Simulation summary

formula; system; method; remark; result
the transition state of the gas-phase silylation Co(tmeda)Cl2 + SiH4 → Co(tmeda)(SiH3)Cl + HCl; "quartet path; tmeda: tetramethylethylenediamine"; ωB97X-D3(BJ); -; "absolute value of the imaginary frequency 777 cm^-1; additional inter-reactant Co–H bond distance 1.83 Å; MBO(Co–H) for the additional bond between reactants 1 and 2 0.18; total Hirshfeld charge of the reactant 1 fragment 0.07 e; excess of spin-up over spin-down electrons on the first reactant's atoms 2.91"
amorphous Ga-Zn oxide (Ga:Zn = 5:1); "O atom (neighbours Ga at 1.85 Å (which has 5 O), Ga at 1.86 Å (5 O), Zn at 1.99 Å (4 O); 2.82 Å from the defect) at an O vacancy (charge +1; the missing O was bonded to 2 Ga and 2 Zn; nearest metals Ga at 1.8 Å, Zn at 2.0 Å, Zn at 2.2 Å, Ga at 2.3 Å and Ga at 3.2 Å)"; r2SCAN meta-GGA; "a learned potential made the glass; this form is never the stable one in HSE06"; "s-channel spin population in the atom's projector augmented-wave sphere 0.010 electrons; p-projected spin density integrated over the atomic PAW sphere 0.071 electrons"